DFT results

O2Sn (Pnma, #62) was studied in hybrid DFT (HSE06), where its frequency of the lowest Γ-point optical mode (negative values denote imaginary frequencies) equals 90.17 cm⁻¹.
Within r²SCAN+D3(BJ)-ATM, InAl4Sb5 (I-4m2) (-2.4% biaxial strain in the (001) plane) is found to have a frequency of the lowest Γ-point optical mode (negative values denote imaginary frequencies) of 40.39 cm⁻¹, a relative permittivity εr (electronic contribution, averaged over directions) of 10.71 and a mean long-wavelength refractive index of 3.272.
NiAs-type ScTe (biaxially strained by -1% in the (11-20) plane) was studied in DFT (r2SCAN), where its frequency of the lowest Γ-point optical mode (negative values denote imaginary frequencies) equals 121.3 cm⁻¹.
ordered Ga1.5Al0.5NAs (R3m, #160) was studied in DFT (r2SCAN), where its frequency of the lowest Γ-point optical mode (negative values denote imaginary frequencies) equals 57.02 cm⁻¹.